[r2SCAN+rVV10] Fm-3m HgF2(111) on P63/mmc WSe2(0001): work of separation = 0.410 J/m², shortest film–substrate distance = 2.96 Å, interface dipole barrier = 1.43 eV
[r2SCAN+rVV10] ZrH2 (101)/ScAl3N4 (010) [wurtzite (11-20)] junction (remark: this method failed a lab check: work of separation): work of separation = 1.57 J/m²
[r2SCAN+rVV10] In (001)/Ba2Nb5O9 (001) junction: work of separation = 0.909 J/m², shortest film–substrate distance = 3.47 Å, ΔΦ (In relative to Ba2Nb5O9) = 2.08 eV
[r2SCAN+rVV10] SnS (100)/PtAs2 (110) junction: work of separation = 0.612 J/m², shortest film–substrate distance = 2.33 Å, interface dipole barrier = -0.616 eV
[r2SCAN+rVV10] CaMnO3 (010)/K2HgO2 (001) junction: work of separation = 1.69 J/m², shortest film–substrate distance = 2.04 Å, interface dipole barrier = 4.91 eV
[r2SCAN+rVV10] Fm-3m K2SiF6(110) on I-42d CuInS2(110): work of separation = 0.308 J/m², shortest film–substrate distance = 2.29 Å, interface dipole barrier = -0.451 eV
[r2SCAN+rVV10] hexagonal CdS (11-20)/RbO (001) junction: work of separation = 0.318 J/m², shortest film–substrate distance = 3.45 Å, interface dipole barrier = 2.48 eV
[r2SCAN+rVV10] WC (10-10)/VN (100) junction: work of separation = 3.87 J/m², shortest film–substrate distance = 2.17 Å, ΔΦ (WC relative to VN) = 1.64 eV